Q: What does HSE06 give for the H interstitial near the Al2O3/4H-SiC(0001) interface (2.5 Å into the 4H-SiC from interface 2, the C face, (000-1), of 4H-SiC against Al2O3, bonded to 1 C + 1 Si at charge +1, bonded to 1 C at charge -1) (remark: one site in one model; a metastable level; this method missed its lab check)?
A: The 0/-1 CTL referenced to the VBM of amorphous Al2O3 is 4.31 eV and the (0/-1) charge transition level below the CBM of amorphous Al2O3 is 1.13 eV.

Task: estimate the PBEsol on HSE06 geometries result for the N_O–N_O complex in anatase (titanium dioxide) (charge -1, spin 1/2, about C1 symmetry, nucleus: O with 3 Ti at 1.89 to 2.02 Å, 2.8 Å from the atom with the most spin) (remark: this charge is never the stable one).
Answer: ¹⁷O Fermi contact term -7.16 MHz, A_dip(¹⁷O) (A∥ = A_iso + 2A_dip) -3.65 MHz, nuclear quadrupole coupling constant of ¹⁷O -0.77 MHz and spin-up minus spin-down electron count in the atom's Voronoi cell 0.023 electrons

Q: What does HSE06 on r2SCAN geometries give for a Ga atom (neighbours O at 1.84, 1.84 and 1.86 Å; H at 1.62 Å; nearest metal Ga at 3.05 Å; 1.62 Å from the defect) at an O vacancy with one H 2.2 Å away (charge -1; as H on metal; the missing O was bonded to 2 Ga and 1 Zn; the metals nearest to the vacant site are Ga at 1.6 Å, Ga at 1.7 Å, Zn at 2.4 Å, Ga at 3.0 Å and Ga at 3.1 Å) in amorphous oxide of Ga and Zn in the atomic ratio 5:1 (remark: such values missed their lab check; a learned potential made the glass; metals trap two of the electrons; the sign means little, as η is near 1)?
A: The gallium-71 quadrupolar coupling C_Q is -6.3 MHz and the asymmetry parameter η of the electric field gradient tensor is 0.91.

Q: What does HSE06-D3(BJ)//r2SCAN+rVV10 give for the etch step (*GeH)(*Si)2Si(OH) + HBr(g) → (*GeH)(*Si)SiBr(OH) + *SiH (HBr breaking the Si-Si back bond) on OH- and H-capped Si0.5Ge0.5(100) (each dimer's Si bearing OH, its Ge bearing H, on alternate sides of the row) (initial-state d(Si–O) = 1.66 Å, d(Si–Si) = 2.35, 2.37 Å, d(Si–Ge) = 2.47 Å, 1.22 nm² surface cell) (remark: not checked against measurements; one random arrangement of the alloy; other bonds change too)?
A: The reaction energy referenced to the separated reactants is -0.54 eV.

Q: What does a mean-field microkinetic model on optB88-vdW//rev-vdW-DF2 (worse than guessing on published processes) give for thermal-mode ALD of CoSi2, step 1 Co2(CO)8, step 2 SiH2Cl2, on the Si-terminated CoSi2(111) growth surface (doses: 10 Pa for 2 s then 100 Pa for 10 s, with 5 s purges) (remark: this model missed its lab check; growth from the precursor alone may be false; the model has no sink for the precursor's carbon, so any that stays limits growth; saturation is unsure, as dense layers rebuild the surface; no growth of CoSi2; that may be false, as this functional puts deposition too far uphill)?
A: The net growth per cycle of cobalt at a deposition temperature of 200 °C is 0.0073 atoms/nm² and the net growth per cycle of silicon at a deposition temperature of 200 °C is 0.014 atoms/nm².

Q: What does r2SCAN ΔSCF on r2SCAN+rVV10 geometries give for a Mn atom (in C7H9Mn; bonded to 5 C, and to 2 O of the surface) of the adsorbed product of the step O-H* + Mn(EtCp)2 → O-Mn(EtCp)* + EtCpH on α-cristobalite SiO2(101) with 4.9 Q³ silanols/nm² (adsorption density 0.61 nm⁻²) (remark: not checked against measurements; the free molecule's spin state is unsure; the product may have lower forms; less sure, as electrons probably drifted into a level that the hole pulls down; about the mean of a spin-split line; less sure for a transition metal in a compound)?
A: The core-level Mn 2p3/2 binding-energy shift (relative to Mn bonded to 8 C in gaseous Mn(MeCp)(CO)3) is 0.03 eV and the final-state (screening) part of the Mn 2p3/2 shift (relative to Mn bonded to 8 C in gaseous Mn(MeCp)(CO)3) is 0.97 eV.

Q: What does r2SCAN + harmonic transition-state theory give for B diffusing interstitially in iridium oxide (IrO2) in P4_2/mnm, tetragonal (along the [001] axis of maximum diffusivity) (remark: not checked against measurements; most of the impurity would be trapped at vacancies, so a measured diffusivity would be lower)?
A: The log10 diffusivity (m²/s, T = 100 °C) is -27.0, the log10 diffusivity (m²/s, T = 400 °C) is -17.7, the log10 diffusivity (m²/s, T = 800 °C) is -13.3, the diffusion activation energy Q (from the slope of the Arrhenius plot at 400 °C) is 1.55 eV and the log₁₀ of the diffusivity prefactor in m²/s at 400 °C is -6.0.

Q: What does HISS give for the Hf_In–F_i complex in IGZO (InGaZnO4) in P2/m, monoclinic (cation-ordered structure, In site coordinated by 6 O, average distance 2.19 Å, total magnetic moment 0 μB for q = +2 and 1 μB for q = +1) (remark: the same atoms are lower as another defect)?
A: The mass-weighted structural difference ΔQ = (Σ m_i ΔR_i²)^½ between charge states +2 and +1 is 4.66 amu^½ Å and the ΔR_max between charge states +2 and +1 is 0.47 angstrom.

Q: What does rev-vdW-DF2 give for Ga on B's site beside an adatom of H in free-standing monolayer h-BN (remark: such values missed their lab check)?
A: The E(+/0) - E_VBM is 0.28 eV, the absolute (+1/0) transition level (vacuum level = 0) is -5.69 eV, the acceptor ionization energy (0/-) is 1.82 eV and the absolute (0/-1) transition level (vacuum level = 0) is -4.15 eV.

Task: estimate the r2SCAN on HSE06 geometries result for the N_O–Y_Ge complex in alpha-quartz germanium dioxide (charge 0, spin 1, about C1 symmetry, nucleus: O with 1 Ge at 1.71 Å and 1 Y at 2.09 Å, 2.82 Å from the atom with the most spin) (remark: in a test radical the isotropic part was over 25% off the all-electron value).
Answer: ¹⁷O Fermi contact term -8.84 MHz and A_dip(¹⁷O) (A∥ = A_iso + 2A_dip) -3.55 MHz

Task: estimate the PBEsol result for a single adatom of V on a one-layer-thick MoTe2 sheet (remark: the same calculation in r2SCAN+rVV10 missed its lab check on barriers; a closer site of lower spin may have been missed).
Answer: minimum activation energy for surface diffusion by hopping 0.615 eV

Q: What does rev-vdW-DF2 give for atomic H adsorbed on Ru(10-15) precovered with 3.0 tmm per nm² (1.35 nm² cell, tmm: trimethylenemethane) (remark: the search may have missed a lower arrangement of the layer)?
A: The minimum bond length from adsorbed-species hydrogen to surface ruthenium is 1.88 angstrom.

Q: What does r²SCAN give for Mg on In's site next to a vacancy of In in bixbyite In2O3 in Ia-3 (on the In site with 6 O neighbours at a mean 2.18 Å and the In site with 6 O neighbours at a mean 2.19 Å, net spin 4 μB at charge +2 and 3 μB at charge +1) (remark: the same atoms are lower as another defect; one charge would lose its carrier to a band)?
A: The mass-weighted structural difference ΔQ = (Σ m_i ΔR_i²)^½ between charge states +2 and +1 is 1.90 amu^½ Å and the ΔR_max between charge states +2 and +1 is 0.13 angstrom.

Q: What does LDA give for polar orthorhombic Hf0.75Zr0.25O2 (space group 29) with a cation-site Si fraction of 3.12% (stress-free, one SQS (Hf23Zr8SiO64), homogeneous switching, polar layers become spacers and spacers become polar) (remark: not checked against measurements; another path to the same state is lower)?
A: The polarisation switching barrier is 107.5 meV per formula unit.

Task: estimate the HSE06 on r2SCAN+rVV10 geometries result for Hf0.5Zr0.5O2:Mg (Pca2₁, 6.25% cation-site substitution, 3.12% of O sites vacant for charge balance) (biaxially strained (0%) (111) film, single Hf15Zr15Mg2O62 SQS, coherent polarization reversal by exchange of the polar and nonpolar spacer layers) (remark: not checked against measurements).
Answer: polarisation switching barrier 52.1 meV per formula unit

Q: What does ωB97M-V/SMD//B3LYP-D4 give for aqueous-phase rupture of the Si–O linkage in Si(OH)F2-OSi(OH)3, a cluster mimicking SiO2, by a pair of HF molecules (3 more waters included explicitly, 1 mol dm⁻³ etchant with its components already associated, proceeds associatively) (remark: this method missed its lab check)?
A: The ΔG(separated reactants → reactant complex) at 25 °C is 14.0 kJ mol⁻¹, the ΔG_TS1 relative to the sum of the isolated reactants (Si–F bond making, T = 25 °C) is 33.4 kJ mol⁻¹, the ΔG(INT1, adduct) at 25 °C relative to separated reactants is 7.8 kJ mol⁻¹, the G_rel of the 2nd TS (3 H transfers, T = 25 °C, zero at isolated reactants) is 16.9 kJ mol⁻¹, the ΔG of the second intermediate vs. separated reactants (adduct, 25 °C) is 9.0 kJ mol⁻¹ and the relative Gibbs energy of TS3 at 25 °C (Si-F bond formation and H transfer, separated reactants = 0) is 23.5 kJ mol⁻¹.

Q: What does transition-state theory on RPBE with r2SCAN+rVV10's prefactor give for a single adatom of Co on Cu(111) with one quarter of its top-layer sites taken by Mg (remark: not checked against measurements; the added element's arrangement is assumed; the prefactor is assumed, and may be tenfold off)?
A: The exchange rate per path with a surface atom at 25 °C is 240 s⁻¹, the exchange rate per path with a surface atom at 100 °C is 29000 s⁻¹, the exchange rate per path with a surface atom at 250 °C is 6.6e+06 s⁻¹ and the exchange rate per path with a surface atom at 400 °C is 1.4e+08 s⁻¹.

Q: What does r2SCAN+rVV10 on rev-vdW-DF2 geometries give for an ordered monolayer of the silanetriol C11H26O3Si (O-H* + R-Si(OH)3 → O-Si(OH)2R* + H2O, R = undecyl) on hexagonal 4H-SiC(0001) with one OH per top-layer Si (remark: not checked against measurements; on the hexagonally stacked one of this polytype's two terraces; the silanes aren't cross-linked; a small difference, which magnifies errors)?
A: The differential reaction energy per molecule from 3.49 to 4.07 molecules/nm² (negative = favorable) is -1.6 eV and the differential reaction energy per molecule from 4.07 to 4.88 molecules/nm² (negative = favorable) is 2.3 eV.

Task: estimate the r²SCAN result for C on Hf's site near the interface of monoclinic HfO2(001) on amorphous SiO2 (0.4 Å into the monoclinic HfO2 from interface 2, at a site bonded to 7 O, Fermi level at the VBM of monoclinic HfO2, against graphite and hcp Hf) (remark: one site in one model; includes a wider rearrangement of the stack; not checked against measurements).
Answer: ΔH_f (q = +1) 7.68 eV and ΔH_f (q = 0) 8.10 eV

Q: What does rev-vdW-DF2 give for CH3OH(ads) → CH3O(ads) + H(ads) on Ir(211) at a CO precoverage of 9.1 nm⁻² (slab area 1.09 × 10⁻¹⁴ cm² per cell) (remark: this method missed its lab check on clean surfaces' barriers)?
A: The forward activation barrier from the adsorbed reactant is 0.80 eV, the E_a,rev (from separately adsorbed products) is 0.36 eV and the change in transition-state energy from the clean surface, with both energies relative to the gas is 0.53 eV.

Task: estimate the binary-encounter-Bethe (BEB) theory on Hartree-Fock orbitals with an ωB97M-V threshold result for gaseous MoO(OH)2 (name: dihydroxooxomolybdenum) (remark: not checked against measurements; a ground state's spin is unsure).
Answer: total ionization cross section at an incident electron energy of 10 eV 0.0798 Å²

Task: estimate the harmonic transition-state theory on r2SCAN+rVV10//rev-vdW-DF2 result for SiH3SiH2* → SiH3* + SiH2* over CsCl-type RuSi(110) terminated by Ru and Si, Si precoverage 8.2 nm⁻² (slab area 0.97 × 10⁻¹⁴ cm² per cell) (remark: the same calculation in rev-vdW-DF2 missed its lab check on clean surfaces' barriers; a pose with a barely broken bond is lower; an adsorbed state may be short-lived).
Answer: log10 of the backward rate constant in site⁻¹ s⁻¹ at 300 °C and unit coverages 0.4

Task: estimate the r2SCAN molecular dynamics result for one impact of a neutral 25 eV Br atom on clean monoclinic HfO2(-111) surface (normal impact, in-plane distance from the aim point 0.80 Å for O (depth 1.2 Å) and 1.59 Å for Hf (depth 1.2 Å), sample at 0 K, depths referenced to the topmost host atom, negative outward) (remark: one trajectory, not a mean).
Answer: kinetic energy (KE) of the substrate atoms at a simulation time of 46.7 fs 5.06 eV, kinetic energy (KE) of the substrate atoms at a simulation time of 58.6 fs 10.77 eV, kinetic energy (KE) of the substrate atoms at a simulation time of 123.7 fs 6.32 eV, kinetic energy (KE) of the substrate atoms at a simulation time of 192.7 fs 8.43 eV, kinetic energy (KE) of the substrate atoms at a simulation time of 279.2 fs 10.47 eV and kinetic energy (KE) of the substrate atoms at a simulation time of 362.5 fs 8.53 eV

Q: What does optB88-vdW//rev-vdW-DF2 give for HCHO/Mo(110) with 1.7 preadsorbed C6H5C2H5 per nm² (1.75 nm² cell, PhEt: ethylbenzene) (remark: the same calculation in rev-vdW-DF2 missed its lab check on clean surfaces; the search may have missed a lower arrangement of the layer; the clean surface's cell may differ in width)?
A: The adsorption energy penalty vs. the clean surface (positive = weaker binding) is 0.01 eV.

Task: estimate the r²SCAN result for a single O vacancy in the near-interface region of an amorphous SiO2/(010)-oriented β-Ga2O3 structure (distance to interface 1 = 5.8 Å, in a-SiO2, Si coordination number 2) (remark: one site in one model; includes a wider rearrangement of the stack; not converged with the cell's size; the same calculation in HSE06 missed its lab check).
Answer: U_eff = E(q+1) + E(q−1) − 2E(q) at q = +1 -1.37 eV

Task: estimate the PBEsol on HSE06 geometries result for the Ga_Mg–Na_Mg complex in B1 magnesium oxide (charge -1, spin 1/2, about C2v symmetry, nucleus: O with 5 Mg at 2.05 to 2.12 Å and 1 Ga at 2.19 Å, 2.19 Å from the atom with the most spin, mean of 2 alike) (remark: this charge is never the stable one).
Answer: ¹⁷O Fermi contact term -109 MHz, A_dip(¹⁷O) (A∥ = A_iso + 2A_dip) -9.08 MHz, nuclear quadrupole coupling constant of ¹⁷O -1.39 MHz and spin-up minus spin-down electron count in the atom's Voronoi cell 0.069 electrons

Q: What does PBEsol ΔSCF on r2SCAN geometries give for an N atom (bonded to 4 Ti at 2.05 to 2.10 Å and 1 La at 2.52 Å; bonded to the added La; in the electrode's outer plane) at La on Ti's site (1.0 Å outside the electrode's outer plane) in a stack of HfO2 (monoclinic, (010) orientation) between TiN(001) electrode layers (remark: atoms' shifts narrowly missed their lab check; one small model of the interface; the stack has a lower, rebuilt form; includes a wider rearrangement of the stack)?
A: The N 1s core-electron binding energy (CEBE) from the Fermi level, with one-line calibration to experiment is 396.64 eV, the N 1s CLS vs. the average BE in the defect-free electrode interior is -0.62 eV, the N 1s initial-state shift with respect to the average binding energy in the electrode interior of the defect-free stack is -0.59 eV and the final-state contribution to the N 1s core-level shift relative to the mean line inside the electrode without the defect is -0.03 eV.

Task: estimate the HISS result for extra O atom at an interstitial site near the amorphous ZrO2/amorphous SiO2 interface (site in a-ZrO2 at 0.6 Å from interface no. 1, bound to 2 O in the +2 state and to 2 Si plus 1 Zr in the -2 state, Fermi energy at the a-ZrO2 valence band edge, vs. O2 molecules) (remark: one site in one model; the defect moves or rebonds away from this site; not checked against measurements).
Answer: ΔH_f (q = +1) -1.20 eV and ΔH_f (q = 0) 0.88 eV

Task: estimate the ωB97M-V/C-PCM//B3LYP-D4 result for aqueous Ge–Si hydrolysis (cluster: GeH(SiH3)(OH)-SiH3, model for: SiGe, reagent: H2O, assisting species: NH3) (3 additional explicit water molecules, 1 M etchant, associative mechanism) (remark: this method missed its lab check).
Answer: ΔG(separated reactants → reactant complex) at 25 °C 22.8 kJ mol⁻¹, ΔG(INT1, adduct) at 25 °C relative to separated reactants 56.6 kJ mol⁻¹, G_rel(TS2) at 25 °C (Ge–Si bond rupture, isolated reactants = 0) 122.2 kJ mol⁻¹, G_rel of intermediate 2 after bond scission and attachment of a new group to the center (25 °C, reference: separated reactants) 113.4 kJ mol⁻¹, Gibbs energy ΔG of transition state 3 (hydrogen transfer step) with respect to infinitely separated reactants at 25 °C 127.6 kJ mol⁻¹ and G_rel of the product complex (25 °C, reference: infinitely separated reactants) -0.4 kJ mol⁻¹

Task: estimate the rev-vdW-DF2 result for the reaction SiH3CH3* → CH3* + SiH3* on Ni-terminated δ-Ni2Si(100) (axes b < a < c) precovered with 2.9 PF3 per nm² (slab area 1.05 × 10⁻¹⁴ cm² per cell) (remark: this method missed its lab check on clean surfaces' barriers; the barrier may be too high, as the path starts above the reactants' lowest state; the layer rearranges into a higher form than its reference, and a lower one may exist).
Answer: transition-state energy referenced to the vapor-phase reactant -0.37 eV

Task: estimate the r²SCAN result for an O atom (bonded to 2 Ga and 1 Zn; 3.02 Å from the defect) at an O vacancy (charge 0; the missing O was bonded to 2 Ga and 1 Zn; nearest metals Ga at 1.6 Å, Ga at 1.8 Å, Zn at 2.5 Å, Zn at 3.0 Å and Zn at 3.4 Å) in amorphous oxide of Ga and Zn in the atomic ratio 1:5 (remark: such values missed their lab check; a learned potential made the glass; the sign means little, as η is near 1).
Answer: NQCC C_Q for ¹⁷O 4.58 MHz and asymmetry parameter η of the electric field gradient tensor 0.92

Task: estimate the RPBE + harmonic transition-state theory on rescaled r2SCAN geometries and vibrations result for He diffusing interstitially in cobalt aluminide (CoAl) in Pm-3m, cubic (remark: not checked against measurements; run without spin, though r2SCAN would give the crystal moments; the barrier differs much at the rougher settings that chose the path; most of the impurity would be trapped at vacancies, so a measured diffusivity would be lower).
Answer: log10 diffusivity (m²/s, T = 100 °C) -8.8, log10 diffusivity (m²/s, T = 400 °C) -7.5, log10 diffusivity (m²/s, T = 800 °C) -7.0, diffusion activation energy Q (from the slope of the Arrhenius plot at 400 °C) 0.21 eV and log₁₀ of the diffusivity prefactor in m²/s at 400 °C -6.0